First-principles data

Within HSE06 ΔSCF on r2SCAN+rVV10 geometries, a C atom (in C6H17HfN2S; bonded to 2 H, N and C; one of 2 alike) of the adsorbed product of the step O-Hf(NEtMe)3* + H2S → O-Hf(NEtMe)2(SH)* + HNEtMe (earlier: Hf(NEtMe)4 binds at O-H and loses NEtMe as HNEtMe) on SiO2(101) (α-cristobalite, single SiOH: 4.9 nm⁻²) (adsorbed at a surface density of 0.61 × 10¹⁴ per cm²) (remark: not checked against measurements; the product may have lower forms) is found to have an EB(C 1s) − EB(C 1s of C bonded to 2 H, N and C in gas-phase Hf(NEtMe)4) of -0.27 eV.